Computed values

C$_{14}$H$_{18}$Cl$_{2}$N$_{2}$Pd (space group P$\bar{1}$); r2SCAN+rVV10; 2p orbital population per C atom (occupied states) 2.8; C 2p-band center vs. VBM (occupied states) -4.89 eV; 3p orbital population per Cl atom (occupied states) 5.6; Cl 3p-band center vs. VBM (occupied states) -1.70 eV
Li2 O4 Tc1 (space group I$\bar{4}$2d); DFT (r2SCAN); ΔE$_{hull}$ 53 meV atom⁻¹; cohesive energy (E$_{coh}$) 4.84 eV per atom; volumetric mass density 3.45 g/cm³
O6 Ra3 Sn2 Sr1 (space group P$\bar{3}$m1); DFT (r2SCAN); electron effective mass in the ab plane 0.49 mₑ; conduction-band effective mass along c 1.9 mₑ
Ga1 Ge1 Rh2 Y1 (space group I4mm); DFT (r2SCAN); avg. Bader charge (Y) 1.80 e; avg. Bader charge (Rh) -0.81 e; avg. Bader charge (Ga) 0.04 e; avg. Bader charge (Ge) -0.22 e